Computed values

crystal; symmetry; case; theory; remark; log10 of the equilibrium association constant K = [XY]/([X][Y]) in dilute solution at 100 °C (pair and free-solute concentrations per host atom); log10 of the equilibrium association constant K = [XY]/([X][Y]) in dilute solution at 400 °C (pair and free-solute concentrations per host atom)
copper; Fm3̄m; N_i–S_Cu defect pair, supercell with 108 lattice sites; DFT (r2SCAN); "not checked against measurements; only an order of magnitude, with no vibrational entropy"; 3.3; 2.3
aluminum; Fm3̄m; interstitial B paired with interstitial N, supercell with 108 lattice sites; PBEsol on rescaled r²SCAN geometries; "not checked against measurements; takes r2SCAN's k-mesh correction, which is too large for this functional; only an order of magnitude, with no vibrational entropy"; 3.9; 2.7